[DFT (PBE)] InGaTe2 (R-3m): N(E) within ~0.4 eV of E_F = 0.434 states/eV per atom